First-principles data

r²SCAN run on ordered Na0.5Li0.5HS (C2), I incorporated on the S sublattice, 1 in 8 (remark: doubtful: the result may have an error that comes from the set-up or the analysis) finished: largest spin moment on one atom = 0.094 μB